Calculated properties

Q: What does r2SCAN+rVV10 give for hexagonal ZnO (11-20)/stannite Ag₂ZnSnS₄ (001)?
A: The work of interfacial separation is 0.990 J/m², the minimum distance across the interface d_min is 2.21 Å and the interface dipole potential is 0.731 eV.

Task: estimate the r2SCAN+rVV10 result for P63/mmc Zn(0001) on Pmc21 AlGaN2(010) [wurtzite (10-10)] (remark: this method failed a lab check: work of separation).
Answer: work of interfacial separation 1.37 J/m²